Computed values

Within r2SCAN+rVV10, the band of the bend of OH bonded to two Al (the 3rd highest in wavenumber of 3 such; 4 modes per cell) at the reacting site after the step O-H* + O-MoF5* → (O)2MoF4* + HF (earlier: MoF6 binds at O-H and loses F as HF) on hydroxylated α-Al₂O₃(0001) (15.3 bridging OH/nm²) (slab model with a cell area of 1.4 nm²) (remark: such values missed their lab check in r2SCAN+rVV10; the product may have lower forms) is found to have an intensity-weighted band centre (harmonic) of 822 cm⁻¹ and a harmonic wavenumber after deuteration (H → D) of 701 cm⁻¹.
Within r2SCAN+rVV10, the band of the skeletal bend at CH bonded to two C and Zr (mixed with the bend of CH bonded to two C and Zr; skeletal bend at Zr bonded to five C, two N and O; the higher in wavenumber of 2 such; 2 modes per cell) at the reacting site after the step O-SiMe3* + ZrCp(NMe2)3 → O-Zr(C5H5)(NMe2)2* + SiMe3(NMe2) (earlier: SiMe3(NMe2) binds at O-H and loses NMe2 as HNMe2) on Q³ α-cristobalite SiO₂(101) surface (4.9 SiOH nm⁻²) (slab model with a cell area of 1.6 nm²) (remark: such values missed their lab check in r2SCAN+rVV10; the product may have lower forms) is found to have an intensity-weighted band centre (harmonic) of 859 cm⁻¹.
The band of the bend of SiH bonded to B, two Si and Sn (2 modes per cell) at the reacting site after the step BH3(g) → BH2* + H* (at the two atoms of one dimer (bare Si and bare Sn)) on pristine Si(001)(2×1) (slab model with a cell area of 2.4 nm²) was studied in rev-vdW-DF2 (remark: the product may have lower forms), where its intensity-weighted band centre (harmonic) equals 591 cm⁻¹.
Within r2SCAN+rVV10, the band of the antisymmetric Ge-H stretch of GeH3 bonded to Ge (4 modes per cell) at the reacting site after the step Ge2H6(g) → GeH3* + GeH3* (at the two atoms of one dimer (bare Ge and bare Ge)) on Ge(001)-(2×1) surface terminated with hydrogen except at the reaction site (slab model with a cell area of 2.6 nm²) (remark: the product may have lower forms) is found to have an intensity-weighted band centre (harmonic) of 2140 cm⁻¹, an anharmonic vibrational frequency in the Morse approximation of 2062 cm⁻¹ and a harmonic wavenumber after deuteration (H → D) of 1526 cm⁻¹.
Within rev-vdW-DF2, the band of the torsion of OH bonded to Hf (one mode per cell) at the reacting site before the step O-H* + Ru(EtCp)(dmpd) → O-Ru(EtCp)* + Hdmpd (dmpd = 2,4-dimethylpentadienyl) on hydroxylated m-HfO₂(-111) (2.3 terminal OH and 2.3 μ-OH per nm²) (slab model with a cell area of 1.3 nm²) (remark: such values missed their lab check in r2SCAN+rVV10) is found to have an ω_harm of 528 cm⁻¹.
Within rev-vdW-DF2, the band of the symmetric N-H stretch of weakly hydrogen-bonded NH2 bonded to Si (one mode per cell) at the reacting site before the step N-H* + SiHCl3 → N-SiHCl2* + HCl on β-Si₃N₄(0001) functionalized with NH₂ at 6.0/nm² and NH at 6.0/nm² (slab model with a cell area of 1.5 nm²) (remark: such values missed their lab check in r2SCAN+rVV10) is found to have an ω_harm of 3392 cm⁻¹.